{"compound": "SbTe₂", "space_group": "C2/m", "method": "SevenNet-0+D3(BJ) (machine-learned potential)", "remark": "without LO-TO splitting", "highest Γ-point phonon frequency [cm-1]": 142}